DFT results

## lead cyanamide (PbCN2) (R3, no. 146)
HSE results
theoretical smallest direct gap: 2.99 eV

## KOsO3 (Pm-3m)
HSE results
theoretical smallest direct gap: 2.19 eV

## MnNbP (P-62m, no. 189)
r²SCAN results
decomposition energy (negative if stable): 24 meV/atom
density of states at the Fermi level: 0.44 per eV per atom

## Lu2Cs3I9 (P-3m1, no. 164)
GGA-PBE results
mass density: 4.67 g/cc
decomposition energy (negative if stable): 27 meV/atom
crystal binding energy relative to isolated atoms: 3.05 eV/atom
observed: Lu2Cs3I9 (phase not stated): density = 4.8 g/cm³ (Ce-doped)